Simulation summary

formula	system	method	remark	result
the reaction TiCpCl3* → TiCl3* + (Cp)* on Al-terminated Al3Ti(110) precovered with 17.1 H per nm²	1.4 nm² cell	optB88-vdW//rev-vdW-DF2	the same calculation in rev-vdW-DF2 missed its lab check on clean surfaces' barriers; the layer rearranges into a higher form than its reference, and a lower one may exist; the search may have missed a lower arrangement of the layer; the path may rise further; only an estimate, as no saddle converged	activation barrier from the adsorbed reactant 1.29 eV
the reaction Ru(PhEt)(chd)* → Ru(cyclo[C(CH2CH2)CHCHCHCHCH])(chd)* + H* on Ru(10-15) precovered with 5.9 CO per nm²	1.69 nm² cell, PhEt: ethylbenzene, chd: 1,3-cyclohexadiene	optB88-vdW//rev-vdW-DF2	the same calculation in rev-vdW-DF2 missed its lab check on clean surfaces' barriers; a bond is so stretched that an adsorbate may be little more than its pieces; an adsorbate's ring lies on the surface, and has nearly left its metal	activation barrier from the adsorbed reactant 0.95 eV
SiFI3* dissociation to SiI3* and F* on Mo/Si-terminated t-MoSi2(110)	-	optB88-vdW//rev-vdW-DF2	the same calculation in rev-vdW-DF2 missed its lab check; the saddle has no imaginary mode on a rigid slab; it probably has a faster way to split; an earlier saddle may be higher	activation barrier from the adsorbed reactant 0.61 eV; energy of the transition state relative to the gas-phase reactant -2.52 eV
the reaction CH3CCH* → CH3CC* + H* on Hf/N-terminated HfN(100)	-	r²SCAN+rVV10//rev-vdW-DF2	the same calculation in rev-vdW-DF2 missed its lab check	activation barrier from the adsorbed reactant 0.96 eV; energy of the transition state relative to the gas-phase reactant -1.14 eV
reaction Ni(tmeda)Cl2* → NiCl2* + tmeda* on Al/Ni-terminated NiAl(110) precovered with 11.0 H per nm²	1.64 nm² cell, tmeda: tetramethylethylenediamine	r²SCAN+rVV10//rev-vdW-DF2	the same calculation in rev-vdW-DF2 missed its lab check on clean surfaces' barriers; only an estimate, as no saddle converged; may be bound too weakly, as this method favours another spin	activation barrier from the adsorbed reactant 0.68 eV
surface reaction H$_{2}$O(ads) → OH(ads) + H(ads) on Ir(211) precovered with 1.6 ethylcyclopentadienyl groups per nm²	1.82 nm² cell	rev-vdW-DF2	this method missed its lab check on clean surfaces' barriers	activation barrier from the adsorbed reactant 0.51 eV; reverse activation barrier from the separately adsorbed products 1.25 eV
Si$_{3}$H$_{8}$* → SiH$_{3}$SiH$_{2}$SiH$_{2}$* + H* on Ni/Si-terminated NiSi(111) with 1.9 Me-amd per nm²	1.54 nm² cell, Me-amd: N,N'-dimethylacetamidinate	optB88-vdW//rev-vdW-DF2	the same calculation in rev-vdW-DF2 missed its lab check on clean surfaces' barriers; the layer rearranges into a higher form than its reference, and a lower one may exist; an adsorbed state may be short-lived; it may split as it lands; the search may have missed a lower arrangement of the layer; the saddle is mainly another motion than the bond's breaking; a reactant or product has no intact minimum	activation barrier from the adsorbed reactant 0.37 eV
the reaction Ni(Me-amd)* → Ni* + Me-amd* on Si-terminated NiSi2(111) precovered with 5.2 CH3 per nm²	1.15 nm² cell, Me-amd: N,N'-dimethylacetamidinate	optB88-vdW//rev-vdW-DF2	the same calculation in rev-vdW-DF2 missed its lab check on clean surfaces' barriers; the barrier may be too high, as the path starts above the reactants' lowest state; the saddle has no imaginary mode on a rigid slab	activation barrier from the adsorbed reactant 1.41 eV; reverse activation barrier from the separately adsorbed products 1.17 eV; energy of the transition state less that on the clean surface, both relative to the gas 0.55 eV
the reaction AlCl3* → AlCl2* + Cl* on Al-terminated Al3Ta(110) precovered with 5.7 I per nm²	1.4 nm² cell	rev-vdW-DF2	this method missed its lab check on clean surfaces' barriers	activation barrier from the adsorbed reactant 0.57 eV
CH$_{3}$CH$_{2}$OH* → CH$_{3}$CHOH* + H* on Mo(110) precovered with 2.7 CH$_{2}$CHCH$_{2}$/nm²	1.12 nm² cell	RPBE//rev-vdW-DF2	the reactant is unbound in this method, so this means little	activation barrier from the adsorbed reactant 0.84 eV
CH$_{3}$NC(CH$_{3}$)NCH$_{2}$(a) → CH$_{3}$NC(CH$_{3}$)NCH(a) + H(a) on RuAl(110)-Al/Ru	-	optB88-vdW//rev-vdW-DF2	the same calculation in rev-vdW-DF2 missed its lab check	activation barrier from the adsorbed reactant 0.10 eV; energy of the transition state relative to the gas-phase reactant -2.94 eV
surface step H$_{2}$* → 2 H* over mixed Al/Rh-terminated RhAl(110) carrying 8.9 CH$_{3}$ per nm²	1.01 nm² cell	RPBE//rev-vdW-DF2	getting through the layer probably has a higher barrier	activation barrier from the adsorbed reactant 0.39 eV; reverse activation barrier from the separately adsorbed products 0.35 eV; energy of the transition state relative to the gas-phase reactant 0.41 eV
surface reaction Ni(CH$_{2}$CHCH$_{2}$)$_{2}$* → Ni(CH$_{2}$CHCH$_{2}$)(CH$_{2}$CHCH)* + H* on the (100) face of δ-Ni$_{2}$Si (lattice axes ordered b < a < c) with Ni termination and 22.9 preadsorbed Ni per nm²	1.05 nm² cell	RPBE//rev-vdW-DF2	close to its periodic image, so may depend on the cell's size; an adsorbed state may be short-lived; the program warned about an electronic state	activation barrier from the adsorbed reactant 0.70 eV
reaction [CH3][N]1[SiH]2[N]([CH3])[C]12[CH3]* → cyclo[C(CH3)N(CH3)SiHN(CH3)]* on Ni(111)	-	rev-vdW-DF2	this method missed its lab check; it probably has a faster way to split; further bonds break past the saddle; the top lies below the separated reactants or products	activation barrier from the adsorbed reactant 0.56 eV; energy of the transition state relative to the gas-phase reactant -3.05 eV
the reaction SiH2Cl2* → SiHCl2* + H* on Si-terminated PtSi(011) (axes b < a < c) precovered with 4.4 PF3 per nm²	1.58 nm² cell	optB88-vdW//rev-vdW-DF2	the same calculation in rev-vdW-DF2 missed its lab check on clean surfaces' barriers; the layer has a lower arrangement that the search missed; the barrier may be too high, as the path starts above the reactants' lowest state; the layer rearranges into a higher form than its reference, and a lower one may exist; the search may have missed a lower arrangement of the layer	activation barrier from the adsorbed reactant 0.91 eV; energy of the transition state relative to the gas-phase reactant 0.54 eV; energy of the transition state less that on the clean surface, both relative to the gas 0.61 eV
elementary step AlH$_{3}$I* → AlH$_{3}$* + I* on the Al/Cu-terminated η2-CuAl(001) surface, with cell axes ordered b < c < a	-	rev-vdW-DF2	this method missed its lab check	activation barrier from the adsorbed reactant 0.41 eV
the reaction Rh(C2H4)2(acac)* → Rh(C2H4)2* + acac* on Rh(111) precovered with 7.6 CO per nm²	1.57 nm² cell, acac: acetylacetonate	RPBE//rev-vdW-DF2	the barrier may be far too high, as the path may not begin at the reactant's lowest pose; DFT didn't follow the whole path; the reactant is unbound in this method, so this means little	activation barrier from the adsorbed reactant 1.00 eV
C$_{2}$H$_{5}$ abstraction from adsorbed Al(C2H5)2(Cp), giving Al(C2H5)(Cp)* + C$_{2}$H$_{5}$*, on Al/Ir-terminated IrAl(110)	-	r²SCAN+rVV10//rev-vdW-DF2	the same calculation in rev-vdW-DF2 missed its lab check; an adsorbate's ring lies on the surface, and has nearly left its metal	activation barrier from the adsorbed reactant 0.45 eV
SiH$_{2}$Cl$_{2}$* → SiH$_{2}$Cl* + Cl* on Si-terminated NbSi$_{2}$(10$\bar{1}$2) with 9.1 Cl nm⁻² preadsorbed	1.53 nm² cell	RPBE//rev-vdW-DF2	the surface itself rearranges; the layer rearranges into a lower form than its reference; an adsorbed state may be short-lived; it may split as it lands; the layer has a lower arrangement that the search missed; counts from the reactant's rearranged layer; the top may be too high, as its layer is in a higher form than the reactant's; the search may have missed a lower arrangement of the layer; may include a further rebuilding of the surface; only an estimate, as no saddle converged; the reactant is unbound in this method, so this means little	activation barrier from the adsorbed reactant 2.96 eV
the reaction cyclo[CH2CHCHCHCHCH]* → C6H6* + H* on Si/Ti-terminated C54-TiSi2(131) (axes a < b < c)	-	RPBE//rev-vdW-DF2	-	activation barrier from the adsorbed reactant 0.62 eV
reaction Co(acac)3* → Co(acac)2* + acac* on Si-terminated CoSi2(111) precovered with 4.0 Si per nm²	1.49 nm² cell, acac: acetylacetonate	RPBE//rev-vdW-DF2	DFT didn't follow the whole path; the reactant is unbound in this method, so this means little	activation barrier from the adsorbed reactant 0.13 eV
the reaction Co(acac)3* → Co(CH3C(O)CHC(CH2)O)(acac)2* + H* on Co/Si-terminated CoSi(100) precovered with 5.1 Cl per nm²	1.56 nm² cell, acac: acetylacetonate	r²SCAN+rVV10//rev-vdW-DF2	the same calculation in rev-vdW-DF2 missed its lab check on clean surfaces' barriers; the energy of spin polarization is rev-vdW-DF2's; the slab's lower magnetic state isn't used	activation barrier from the adsorbed reactant 1.52 eV; energy of the transition state relative to the gas-phase reactant 0.78 eV
reaction Al(C$_{2}$H$_{5}$)$_{2}$Cl* → Al(C$_{2}$H$_{5}$)Cl* + C$_{2}$H$_{5}$* on Al/Cu-terminated θ-CuAl$_{2}$(101)	-	rev-vdW-DF2	this method missed its lab check; the saddle is mainly another motion than the bond's breaking	activation barrier from the adsorbed reactant 0.42 eV; energy of the transition state relative to the gas-phase reactant -1.03 eV
SiH$_{3}$N(CH$_{3}$)$_{2}$* → N(CH$_{3}$)$_{2}$* + SiH$_{3}$* step on a mixed Ru/Si-terminated CsCl-type RuSi(110) slab carrying 14.4 extra Si atoms per nm²	0.97 nm² cell	r²SCAN+rVV10//rev-vdW-DF2	the same calculation in rev-vdW-DF2 missed its lab check on clean surfaces' barriers	activation barrier from the adsorbed reactant 0.50 eV; energy of the transition state relative to the gas-phase reactant -0.21 eV
dissociation of adsorbed W(cyclo[CCHCHCHCHCH])(C$_{6}$H$_{6}$) into W(C$_{6}$H$_{6}$)* and cyclo[CCHCHCHCHCH]* on W(110)	-	RPBE//rev-vdW-DF2	an adsorbate's ring lies on the surface, and has nearly left its metal	activation barrier from the adsorbed reactant 0.49 eV
the reaction CH3NCH* → CH3N* + CH* on Al-terminated Ni2Al3(10-11)	-	RPBE//rev-vdW-DF2	-	activation barrier from the adsorbed reactant 1.45 eV
the reaction Mo(NH2)(PF3)5* → Mo(NH2)(PF3)4* + PF3* on Mo/N-terminated β-Mo2N(001)	-	rev-vdW-DF2	this method missed its lab check	activation barrier from the adsorbed reactant 0.74 eV
reaction Pt(CH3)2(Cp)* → Pt(CH3)(Cp)* + CH3* on Pt(111)	-	r²SCAN+rVV10//rev-vdW-DF2	the same calculation in rev-vdW-DF2 missed its lab check; an adsorbate's ring lies on the surface, and has nearly left its metal	activation barrier from the adsorbed reactant 0.58 eV
surface step Al(C$_{2}$H$_{5}$)$_{3}$(ads) → Al(C$_{2}$H$_{5}$)$_{2}$(ads) + C$_{2}$H$_{5}$(ads) on Al/Sc-terminated Al$_{3}$Sc(111) with a preadsorbed acac coverage of 2.5 nm⁻²	2.03 nm² cell, acac: acetylacetonate	r²SCAN+rVV10//rev-vdW-DF2	the same calculation in rev-vdW-DF2 missed its lab check on clean surfaces' barriers; the layer rearranges into a higher form than its reference, and a lower one may exist	activation barrier from the adsorbed reactant 0.67 eV
reaction AlH$_{2}$(CH$_{3}$)* → AlH(CH$_{3}$)* + H* on Al-terminated D023-ZrAl$_{3}$(110)	-	optB88-vdW//rev-vdW-DF2	the same calculation in rev-vdW-DF2 missed its lab check	activation barrier from the adsorbed reactant 0.37 eV; energy of the transition state relative to the gas-phase reactant -1.79 eV
elementary step cyclo[CH(SiH$_{3}$)CHCHCHCH]_ads → Cp_ads + SiH$_{3}$_ads at the silicon-terminated Mo$_{5}$Si$_{3}$(110) surface	-	r²SCAN+rVV10//rev-vdW-DF2	the same calculation in rev-vdW-DF2 missed its lab check; it probably has a faster way to split	activation barrier from the adsorbed reactant 1.21 eV; energy of the transition state relative to the gas-phase reactant -0.75 eV
reaction Si2H6* → 2 SiH3* on Si-terminated IrSi(011) (axes b < a < c) precovered with 5.1 F per nm²	1.57 nm² cell	r²SCAN+rVV10//rev-vdW-DF2	the same calculation in rev-vdW-DF2 missed its lab check on clean surfaces' barriers; an adsorbed state may be short-lived; it may split as it lands; only an estimate, as no saddle converged; further bonds break past the saddle	activation barrier from the adsorbed reactant 0.64 eV